[hybrid DFT (HSE06)] Co8Mn3AlGa4 (Pm-3m) (remark: doubtful: it includes the strain energy of another functional's geometry): enthalpy of mixing ΔH_mix from the Fm3̄m end members Co₂MnGa and Co₂AlGa = -14.64 meV/atom